Calculated properties

r2SCAN+rVV10 on rev-vdW-DF2 geometries predicts that an ordered monolayer of the sulfonic acid C4H10O3S (R-SO3H → RSO3* + ½ H2, R = butyl) on bare Co(0001) surface (molecular coverage 3.17 nm⁻², 1 per periodic cell) (remark: not checked against measurements; uncertain by about 0.2 μB) has a change in the ferromagnetic slab's spin magnetic moment on monolayer formation of 0.5 μB per molecule.